| Formula | Symmetry | Case | Method | Remark | Result | experimental value |
|---|---|---|---|---|---|---|
| CaO | - | - | DFT-r2SCAN | - | unit cell dimension a 4.795 angstrom; density ρ 3.379 g cm⁻³; mean nearest-neighbour (NN) spacing 2.397 angstrom; min. Ca–1NN distance 2.397 angstrom; maximum distance from Ca to its first-shell neighbors 2.397 angstrom | a = 4.811 Å (cubic), density = 3.4 g/cm³ (lime, cubic) |
| Rb₃WO₃F₃ | R3 | +1.5% shear, axes [11̄00] and [112̄0] | DFT-r2SCAN | without LO-TO splitting | top zone-centre optical mode 919 1/cm | - |
| Mg₂BN₂Br | C2/c | at p = 8 GPa | CHGNet 0.3.0 (machine-learned potential) | - | average volume per atom 13.6 Å^3/atom | - |
| SrPb₂SiCl₂ | C2/m | - | HISS | doubtful: the cell and its end members may not have kept one structure | E_mix (ref. Sr₃SiCl₂ and Pb₃SiCl₂, both Immm) -186.5 meV per atom | - |
| LaZn2Al2 | P4/mmm | - | WC | - | wavenumber of the lowest-lying optical phonon at the Brillouin zone centre (negative if imaginary) 138.0 1/cm | - |
| Ag3TaSSe3 | R3m | -1.5% biaxial strain in the (0001) plane | DFT-r2SCAN | without LO-TO splitting | top zone-centre optical mode 385 1/cm | - |
| Ge2SSe3 | C2 | - | DFT-PBEsol | - | direction-averaged hole mass m_h (harmonic mean) 0.433 mₑ; modulus of rigidity (Hill average) 11.85 GPa; VRH-averaged elastic modulus E 29.36 GPa; Poisson's ratio ν_H in the Hill approximation 0.239; polycrystalline longitudinal elastic wave velocity v_l 2.802 km/s | - |
| In5PSb4 | I-4 | - | DFT-r2SCAN | without LO-TO splitting | top zone-centre optical mode 295 1/cm | - |
| SnB₂TiSe₆ | R3̄ | - | DFT-r2SCAN | - | direction-averaged hole mass m_h (harmonic mean) 0.371 mₑ | - |
| CsK₄CuO₂S | P4/mmm | fixed RbK₄CuO₂S cell | GW (G₀W₀@PBEsol) | - | calculated direct band gap 2.703 eV | - |
| ZrTiGe | I4/mmm | - | DFT-r2SCAN | without LO-TO splitting | top zone-centre optical mode 308 1/cm | - |
| Lu3HfPd4 | Cm | - | MACE-MPA-0 (machine-learned potential) | - | maximum phonon frequency at Γ (simulation cell) 140.7 1/cm; E_mix (ref. LuPd and HfPd, both Cmcm) 24.97 meV per atom | - |
| Cs₂TaOF₅ | I4mm | - | optB88-vdW | - | calculated direct band gap 5.178 eV | - |
| In₂Al₃As₃Bi₂ | Imm2 | - | PBEsol+SOC | doubtful: it includes the strain energy of another functional's geometry | formation energy from the elements -0.11 eV per atom | - |
| BaTiP₂O₈ | P3̄m1 | - | DFT-PBEsol | - | modulus of rigidity (Hill average) 41.39 GPa; VRH-averaged elastic modulus E 105.4 GPa; elastic tensor component C11 182.1 GPa; elastic tensor component C12 105.0 GPa; elastic tensor component C13 32.36 GPa | - |
| IrAsTe | P2₁3 | - | DFT-PBEsol | - | formation energy from the elements -0.45 eV per atom | - |
| CaCuAgIn | F4̄3m | - | DFT-HSE06 | - | density of states within about 0.2 eV of the Fermi energy 0.384 states/eV per atom; average band velocity magnitude at E_F 9.141 10⁵ m/s; modulus of rigidity (Hill average) 14.50 GPa; VRH-averaged elastic modulus E 40.09 GPa; elastic tensor component C11 77.93 GPa; elastic tensor component C12 46.54 GPa | - |
| CoB | Cmcm | - | PET-OMAD-S (machine-learned potential) | - | bulk modulus B 308 GPa | - |
| Y₄GaSi₃ | Cm | - | DFT-r2SCAN | without LO-TO splitting | top zone-centre optical mode 327 1/cm | - |
| AgZrRuRh | F-43m | on the lattice of MgZrRuRh | HSEsol | - | calculated band gap 0.00 eV | - |
| ordered CdAl₀.₅In₁.₅O₄ | R3̄m | - | DFT-HSE06 | doubtful | direction-averaged hole mass m_h (harmonic mean) 1.409 mₑ | - |
| BeZnSe₂ | P4̄m2 | -1% uniaxial deformation along [001] | CHGNet 0.3.0 (machine-learned potential) | - | average volume per atom 20.0 Å^3/atom | - |
| Al₃GaGeO₈ | Cm | - | DFT-PBEsol | - | average electron effective mass 0.36 mₑ | - |
| BeGePAs | I2₁2₁2₁ | - | optPBE-vdW | - | formation energy from the elements -0.25 eV per atom | - |